Simulation summary

| Compound | System | Functional | Remark | log10 of the forward rate constant from the adsorbed state (s⁻¹) at 250 °C |
|---|---|---|---|---|
| amorphous Si₃N₄ with 4.3 NH₂ and 4.3 NH per 100 Å² of surface | reaction N-[C2H6ClSi]* + Ru(EtCp)2 → N-Ru(EtCp)* + [C2H6ClSi]EtCp (Ru(EtCp)2 = bis(ethylcyclopentadienyl)ruthenium) at a full inhibitor layer of dichlorodimethylsilane (bound by SiMe2Cl2 + H* → SiC2H6Cl* + HCl; 2.6 per nm²), 1.16 nm² cell, gas at 10 Pa | transition-state theory on optB88-vdW//r2SCAN+rVV10 | not checked against measurements; from a constrained structure, not a true saddle; its edge-sharing tetrahedra may be unusually reactive; one patch of a glass that a learned potential made; the slab has a lower form; with estimated vibrations | -46.4 |
| Ru(0001) (clean surface) | reaction RuCp2 → C10H9Ru* + H* (by C-H scission; RuCp2 = bis(cyclopentadienyl)ruthenium) at a full inhibitor layer of butanethiol (bound by BuSH → C4H9S* + ½ H2; 5.7 per nm²), 1.57 nm² cell, gas at 10 Pa | transition-state theory on optB88-vdW//r2SCAN+rVV10 | not checked against measurements; from a constrained structure, not a true saddle; with estimated vibrations | -48.4 |